Computed values

According to r²SCAN+rVV10, one Cl₂ molecule on free-standing nanoporous monolayer h-BN (one six-atom ring removed, 6 rim atoms each terminated by one H) (in its physisorption well) (remark: the molecule can also react with the sheet) has a d(COM–sheet mid-plane) of 3.47 angstrom, a centre-of-mass distance from the centre of the defect measured parallel to the sheet of 2.05 angstrom, an acute angle between the molecule's axis and the sheet's normal of 16 degrees, a q_Bader(molecule) of -0.10 e, a closest Cl(molecule)···N(sheet) contact of 2.66 angstrom and a closest Cl(molecule)···B(sheet) contact of 3.14 angstrom.

According to r²SCAN+rVV10, one H2 molecule on free-standing graphene with a divacancy (at the transition state for passing through) (remark: the molecule can also react with the sheet) has a d(COM–sheet mid-plane) of 0.00 angstrom, a centre-of-mass distance from the centre of the defect measured parallel to the sheet of 0.00 angstrom, an acute angle between the molecule's axis and the sheet's normal of 1 degrees, a q_Bader(molecule) of -0.03 e, a closest H(molecule)···C(sheet) contact of 1.90 angstrom and a H-H bond length in the molecule of 0.713 Å.